HfZrN2 (P-6m2) / PET-OMat-S (machine-learned potential) / formation energy -1.77 eV/atom
N4 Nb2 Ta1 Ti1 (P3m1, no. 156) / r2SCAN meta-GGA (remark: doubtful: it includes the strain energy of another functional's geometry) / formation energy -1.43 eV/atom
Fe3CoPt2 (P3m1) / DFT (PBEsol) (remark: doubtful: the run may have ended in a false, metastable or unconverged electronic or spin state) / formation energy 0.11 eV/atom
F1 La1 Mg2 Te3 (P-6m2, no. 187) / DFT (PBE) (remark: doubtful: it includes the strain energy of another functional's geometry) / formation energy -1.64 eV/atom
Ge1 Se1 Sn1 Te1 (P4mm, no. 99) / DFT (PBEsol) / formation energy -0.25 eV/atom
SnSrHf2O6 (Amm2) / DFT (PBE) / formation energy -2.87 eV/atom
NbP (P63/mmc), started as wurtzite / DFT (PBE) (remark: doubtful: it includes the strain energy of another functional's geometry) / formation energy -0.57 eV/atom
W2Ta2Si3Ge (Pmm2) / BLYP (remark: doubtful: it relaxed to a cell whose proportions differ from the given one's by over 8%) / formation energy 0.07 eV/atom
La3InC (Pm-3m) / revPBE / formation energy -0.37 eV/atom
Sn2Ge5C (P3m1) / MACE-MPA-0 (machine-learned potential) / formation energy 0.38 eV/atom
As3 Ga1 In2 (Imm2, no. 44) / revPBE (remark: doubtful: it includes the strain energy of another functional's geometry) / formation energy -0.29 eV/atom
Ga1 In4 P3 Sb2 (R3m, no. 160) / PET-OMat-S (machine-learned potential) / formation energy -0.11 eV/atom
Al2 Hf1 O6 Sn1 (R3, no. 146) / MACE-MPA-0 (machine-learned potential) / formation energy -2.74 eV/atom
Hf2 O8 Ti1 Zr1 (Amm2, no. 38) / DFT-LDA (remark: doubtful: it includes the strain energy of another functional's geometry) / formation energy -3.67 eV/atom
Co2 Ge8 Ni3 Pd3 (Pm, no. 6) / DFT (PBEsol) (remark: doubtful: it includes the strain energy of another functional's geometry) / formation energy -0.32 eV/atom
NiCu2Al3 (P4/mmm) / DFT (PBE) (remark: doubtful: it includes the strain energy of another functional's geometry) / formation energy -0.34 eV/atom
InB2P3 (P3m1) / DFT (PBE) / formation energy -0.06 eV/atom
Se1 Te1 Zn2 (P3m1, no. 156) / PET-OMat-S (machine-learned potential) / formation energy -0.57 eV/atom
Ba1 Ge1 Mg1 (P4/nmm, no. 129) / DFT (PBE) / formation energy -0.55 eV/atom
Nb1 Re3 S4 Se4 (P3m1, no. 156) / DFT (PBE) (remark: doubtful: it includes the strain energy of another functional's geometry) / formation energy -0.36 eV/atom
Ge2 Pd2 Ru3 Si3 (Cmmm, no. 65) / DFT (PBE) (remark: doubtful: it includes the strain energy of another functional's geometry) / formation energy -0.25 eV/atom
O4 Si1 Sn1 (P6<sub>3</sub>mc, no. 186) / MACE-MPA-0+D3(BJ) (machine-learned potential) / formation energy -2.11 eV/atom
Ge7 Si3 (Cm, no. 8) / DFT (PBE) / formation energy 0.02 eV/atom
Hf1 Nb1 S1 Te3 (P3m1, no. 156) / PET-OMat-S (machine-learned potential) (remark: doubtful: it includes the strain energy of another functional's geometry) / formation energy -0.73 eV/atom
Cu1 N2 Rb1 Ti1 (P-4m2, no. 115) / DFT (PBE) (remark: doubtful: it includes the strain energy of another functional's geometry) / formation energy -0.52 eV/atom
Nb1 Te4 W1 (P-6m2, no. 187) / DFT (PBE) (remark: doubtful: it includes the strain energy of another functional's geometry) / formation energy -0.29 eV/atom
Cu2CdGeO4 (I4mm) / r2SCAN meta-GGA / formation energy -0.84 eV/atom
tetradymite-type Bi2SeTe2 (R-3m) / rev-vdW-DF2 / formation energy -0.30 eV/atom; vs expt.: formation enthalpy -112 kJ/mol
La1 Pb1 Sn2 (P4/mmm, no. 123) / DFT-LDA / formation energy -0.55 eV/atom
Cd1 S2 Sn1 (P4mm, no. 99) / revTPSS (remark: doubtful: it includes the strain energy of another functional's geometry) / formation energy -0.29 eV/atom
B2 In1 N2 P1 (P3m1, no. 156) / MS2 (remark: doubtful: it includes the strain energy of another functional's geometry) / formation energy 0.06 eV/atom
CoNiGeSi (Pmn21) / DFT-LDA / formation energy -0.51 eV/atom